{"compound": "Li4Rh4Pd8Ge3Si3", "space_group": "C2/m", "system": "(100) surface", "method": "DFT-r2SCAN", "adsorption energy of whole CO2 in r2SCAN [eV]": -0.33}
{"compound": "Fe3Sn4", "space_group": "C2/m", "system": "(20-1) surface", "method": "DFT-r2SCAN", "adsorption energy of whole CO2 in r2SCAN [eV]": -0.08}
{"compound": "orthorhombic Ir3In6Te (1 0 0) surface", "space_group": "Fmm2, orthorhombic", "method": "DFT-r2SCAN", "adsorption energy of whole CO2 in r2SCAN [eV]": -0.34}
{"compound": "Na2PtCuSn2", "space_group": "P3m1", "system": "(0001) surface", "method": "DFT-r2SCAN", "adsorption energy of whole CO2 in r2SCAN [eV]": -1.21}
{"compound": "cubic Ni3Bi2S2 (1 1 0) surface", "space_group": "I213, cubic", "method": "DFT-r2SCAN", "adsorption energy of whole CO2 in r2SCAN [eV]": -0.40}
{"compound": "monoclinic NaLiPtCuSn2 (0 1 1) surface", "space_group": "P21/c, monoclinic", "method": "DFT-r2SCAN", "adsorption energy of whole CO2 in r2SCAN [eV]": -0.94}
{"compound": "monoclinic Pd4B (0 0 1) surface", "space_group": "Pm, monoclinic", "method": "DFT-r2SCAN", "adsorption energy of whole CO2 in r2SCAN [eV]": -0.20}
{"compound": "MgCr2Pd5Pt4", "space_group": "P4/mmm", "system": "(001) surface", "method": "DFT-r2SCAN", "adsorption energy of whole CO2 in r2SCAN [eV]": -0.81}